Calculated properties

ZnO(0001) (wurtzite, hydroxylated, 5.6 bridging OH/nm²), surface Zn atom (bonded to 3 O, and to N of the adsorbate; 1.2 Å below the adsorbate-free surface's top heavy atom) beside the adsorbed product of the step O-SnMe(NMe2)2* + H2O → O-SnMe(NMe2)(OH)* + HNMe2 (earlier: SnMe(NMe2)3 binds at O-H and loses NMe2 as HNMe2), at a coverage of 0.92/nm² by r²SCAN ΔSCF on r²SCAN+rVV10 geometries (remark: its lab check passed, but had no case like this; the slab has an unscreened polarization field; the slab's own field lowers the top's lines by roughly 0.2 eV against the substrate's; the product may have lower forms) -> Zn 2p3/2 CLS relative to the substrate component 0.25 eV, initial-state contribution to the Zn 2p3/2 core-level shift relative to the substrate peak 0.28 eV